Computed values

AgCuO4 (Imma), (110) surface, 6.1 Å film / GGA-PBEsol / density of states N(E) averaged over approximately E_F ± 0.2 eV 0.827 states/eV per atom
Pd2GeSi (Pmn21), (100) surface, 6.9 Å film / GGA-PBE / density of states N(E) averaged over approximately E_F ± 0.2 eV 0.347 states/eV per atom
MnVO4 (Cmmm) / rev-vdW-DF2 / density of states N(E) averaged over approximately E_F ± 0.2 eV 0.504 states/eV per atom / DOS spin polarization near E_F -28.36 % / maximum site-projected spin moment 2.567 μB
Nb2AsP (Imm2), (010) surface, 6.8 Å film / LDA / density of states N(E) averaged over approximately E_F ± 0.2 eV 0.631 states/eV per atom
yttrium monochloride (R-3m), 2D slab, 1-layer slab / LDA / density of states N(E) averaged over approximately E_F ± 0.2 eV 1.556 states/eV per atom
MnP-type PdSi (Pnma) / r²SCAN / density of states N(E) averaged over approximately E_F ± 0.2 eV 0.262 states/eV per atom
iron platinum(11-20) (R-3m), d_slab = 9.4 Å / GGA-PBEsol / density of states N(E) averaged over approximately E_F ± 0.2 eV 0.885 states/eV per atom / DOS spin polarization near E_F -52.94 % / maximum site-projected spin moment 3.048 μB
In2SbBi (P4mm), sheet, 2 layers / rVV10 (remark: doubtful) / density of states N(E) averaged over approximately E_F ± 0.2 eV 0.271 states/eV per atom
tungsten phosphide, (100) thin film, with a thickness of about 11 Å / LDA / density of states N(E) averaged over approximately E_F ± 0.2 eV 0.477 states/eV per atom
rock salt titanium nitride(1 1 0) (Fm-3m), d_slab = 9.0 Å / GGA-PBE / density of states N(E) averaged over approximately E_F ± 0.2 eV 0.405 states/eV per atom
palladium diarsenide, (001) thin film, thickness ≈ 9 Å, Bi substituted for the outermost As / GGA-PBEsol / density of states N(E) averaged over approximately E_F ± 0.2 eV 0.510 states/eV per atom
Ag2CuAl2 (C2/m), (001) surface, 4.6 Å film / GGA-PBE (remark: doubtful) / density of states N(E) averaged over approximately E_F ± 0.2 eV 0.449 states/eV per atom
intermetallic Ag3Cd (P63/mmc) / WC / density of states N(E) averaged over approximately E_F ± 0.2 eV 0.227 states/eV per atom
intermetallic PtInGa(1 1 0) (F-43m), d_slab = 4.4 Å / GGA-PBE (remark: doubtful) / density of states N(E) averaged over approximately E_F ± 0.2 eV 0.555 states/eV per atom
HfVN2 (P-6m2), (11-20) surface, 7.1 Å film / LDA / density of states N(E) averaged over approximately E_F ± 0.2 eV 0.611 states/eV per atom
lautite (CuAsS) (Pnma), (010) surface, 7.7 Å film / GGA-PBE / density of states N(E) averaged over approximately E_F ± 0.2 eV 0.317 states/eV per atom
TiSi2, (001) film, about 8 Å thick / GGA-PBE / density of states N(E) averaged over approximately E_F ± 0.2 eV 0.778 states/eV per atom
HfSSe (P63mc) / vdW-DF-cx (remark: doubtful) / density of states N(E) averaged over approximately E_F ± 0.2 eV 0.122 states/eV per atom
HfNiGeSi(0 1 0) (P21/m), d_slab = 7.3 Å / r²SCAN / density of states N(E) averaged over approximately E_F ± 0.2 eV 0.635 states/eV per atom
intermetallic RhCo(11-20) (R-3m), d_slab = 7.9 Å / GGA-PBE / density of states N(E) averaged over approximately E_F ± 0.2 eV 1.425 states/eV per atom / DOS spin polarization near E_F -31.74 % / maximum site-projected spin moment 2.068 μB
fluorite-type cobalt disilicide (Fm-3m) / revPBE / density of states N(E) averaged over approximately E_F ± 0.2 eV 0.339 states/eV per atom / average v_F 7.514 10⁵ m/s
fcc iridium(1 1 0) (Fm-3m), d_slab = 16.3 Å / r2SCAN+rVV10 / density of states N(E) averaged over approximately E_F ± 0.2 eV 1.137 states/eV per atom
vanadium manganese boride VMnB2 (Amm2), (0 1 0) surface plane, d_slab = 6.0 Å / GGA-PBEsol / density of states N(E) averaged over approximately E_F ± 0.2 eV 0.720 states/eV per atom / DOS spin polarization near E_F -8.90 % / maximum site-projected spin moment 2.269 μB
CSi3(11-20) (R3m), d_slab = 6.6 Å / GGA-PBEsol / density of states N(E) averaged over approximately E_F ± 0.2 eV 0.335 states/eV per atom
vanadium dioxide, (100) thin film, thickness ≈ 11 Å, S substituted for the outermost O / GGA-PBE / density of states N(E) averaged over approximately E_F ± 0.2 eV 0.477 states/eV per atom / DOS spin polarization near E_F 56.71 % / maximum site-projected spin moment 1.208 μB
PtCuAl4 (P4/mmm) / r²SCAN / density of states N(E) averaged over approximately E_F ± 0.2 eV 0.329 states/eV per atom
titanium niobium silicide TiNbSi4 (P21/m), (0 1 0) surface plane, d_slab = 5.4 Å / r2SCAN+rVV10 / density of states N(E) averaged over approximately E_F ± 0.2 eV 0.452 states/eV per atom
lacunar spinel GaTa4Se8(0 0 1), d_slab = 15.5 Å / r2SCAN+rVV10 / density of states N(E) averaged over approximately E_F ± 0.2 eV 0.354 states/eV per atom
cobalt vanadium phosphide CoVP2 (P63/mmc), (11-20) surface plane, d_slab = 4.9 Å / GGA-PBE / density of states N(E) averaged over approximately E_F ± 0.2 eV 0.536 states/eV per atom
WGeSi(0 1 0) (Cmcm), d_slab = 16.1 Å / GGA-PBE / density of states N(E) averaged over approximately E_F ± 0.2 eV 0.508 states/eV per atom
ordered Ta0.5Nb0.5As0.5P0.5(0 1 0) (Imm2), d_slab = 6.8 Å / GGA-PBEsol / density of states N(E) averaged over approximately E_F ± 0.2 eV 0.622 states/eV per atom
Cs2ZrPAs(1 0 0) (Immm), d_slab = 5.2 Å / GGA-PBE / density of states N(E) averaged over approximately E_F ± 0.2 eV 0.916 states/eV per atom